First-principles data

Sc3ZnAl2 [P4/mmm], (110) surface, 9.3 Å film by DFT (PBEsol) => D(E) averaged from about 0.2 eV below to about 0.2 eV above EF 0.712 states/eV per atom
Nb3Au [P4/mmm] by DFT (PBEsol) => D(E) averaged from about 0.2 eV below to about 0.2 eV above EF 0.952 states/eV per atom, average vF 3.630 10⁵ m/s
B2 VRu [Pm-3m] by r2SCAN+SOC => D(E) averaged from about 0.2 eV below to about 0.2 eV above EF 1.556 states/eV per atom, average vF 3.159 10⁵ m/s
Cu₄Ni, film, in (110) orientation,, ~8 Å thick ({210} of the parent cubic lattice), outermost Cu replaced by Ir by vdW-DF-cx => D(E) averaged from about 0.2 eV below to about 0.2 eV above EF 1.384 states/eV per atom, spin polarization near the Fermi level -45.78 %, largest atomic spin magnetic moment 0.569 μ_B
ZnCaBa(110) surface [P4/nmm], t_film = 5.4 Å by r2SCAN meta-GGA => D(E) averaged from about 0.2 eV below to about 0.2 eV above EF 1.046 states/eV per atom
ZnTi₂Ge₃, film, in (110) orientation,, ~8 Å thick, indexed on the ordered crystal's axes, outermost Ti replaced by Hf by HISS => D(E) averaged from about 0.2 eV below to about 0.2 eV above EF 0.286 states/eV per atom
Mo₈V [I4/mmm] by DFT (PBEsol) => D(E) averaged from about 0.2 eV below to about 0.2 eV above EF 0.554 states/eV per atom, G_Hill 124.1 GPa, Hill Young's modulus EH 323.2 GPa, elastic stiffness constant C11 491.1 GPa, elastic stiffness constant C12 168.5 GPa, elastic stiffness constant C13 160.9 GPa
CaZn [Pm-3m] by HSE06 hybrid DFT => D(E) averaged from about 0.2 eV below to about 0.2 eV above EF 0.535 states/eV per atom, average vF 8.227 10⁵ m/s
LaNiCuGa [R3m], (11-20) surface, 4.2 Å film by r2SCAN+rVV10 => D(E) averaged from about 0.2 eV below to about 0.2 eV above EF 0.968 states/eV per atom
RhPt, (10-11) film, about 9 Å thick ({533} on the underlying cubic axes) by DFT (PBEsol) => D(E) averaged from about 0.2 eV below to about 0.2 eV above EF 1.776 states/eV per atom
CuTiB(001) surface [Cmcm], t_film = 4.5 Å by DFT (PBEsol) => D(E) averaged from about 0.2 eV below to about 0.2 eV above EF 0.611 states/eV per atom
CuNiLaSi₂, film, in (100) orientation,, around 8 Å in thickness, indices relative to the ordered structure's axes by SOGGA => D(E) averaged from about 0.2 eV below to about 0.2 eV above EF 0.632 states/eV per atom
RuSc₆Ge₂(101̄0) surface [P6̄2m], t_film = 18.7 Å by HSE06 hybrid DFT => D(E) averaged from about 0.2 eV below to about 0.2 eV above EF 0.610 states/eV per atom
Ga₂ZnPt₂, film, in (100) orientation,, around 14 Å in thickness, indices relative to the ordered structure's axes by DFT (PBEsol) => D(E) averaged from about 0.2 eV below to about 0.2 eV above EF 0.366 states/eV per atom
Rh₂CaGe₂(100) surface [P4/nmm], t_film = 6.3 Å by r2SCAN meta-GGA => D(E) averaged from about 0.2 eV below to about 0.2 eV above EF 0.509 states/eV per atom
V2W5 [C2/m], (001) surface, 20.6 Å film by r2SCAN meta-GGA => D(E) averaged from about 0.2 eV below to about 0.2 eV above EF 0.570 states/eV per atom